DFT results

We ran DFT (r2SCAN) on CoW in Pm-3m (on the lattice of CoFe) and found that its net magnetization is 1.1 μB/atom.
We ran DFT (PBEsol) on Co2Ni3Ag in P4/mmm and found that its net magnetization is 0.9 μB/atom.
We ran DFT (LDA) on barium hexafluoroiridate(IV) in R-3m and found that its net magnetization is 0.1 μB/atom.
When Mn6AlGaN2 in Fm-3m is calculated with optB88-vdW, the net magnetization is 0.6 μB/atom.